Computed values

HgMg₄ZnS₄Se₂ (Cm, monoclinic), substitutional bismuth on the sulfur site (Bi(S)) (site 1 of 4), 1 of 8 replaced | TPSS (remark: doubtful: it includes the strain energy of another functional's geometry) | substitution energy 3.54 eV
w-BN (P6₃mc, hexagonal), substitutional phosphorus on the nitrogen site (P(N)), 1 of 24 replaced | revPBE (remark: doubtful: it includes the strain energy of another functional's geometry) | substitution energy 6.50 eV
ZrSnS₂Se₂ (P2/m, monoclinic), substitutional phosphorus on the selenium site (P(Se)), 1 of 8 replaced | PET-OMat-S (machine-learned potential) (remark: doubtful: it includes the strain energy of another functional's geometry) | substitution energy 1.82 eV
TiO₂ (P3₁21, trigonal), substitutional fluorine on the oxygen site (F(O)), 1 of 18 replaced | SevenNet-l3i5 (machine-learned potential) | substitution energy -0.57 eV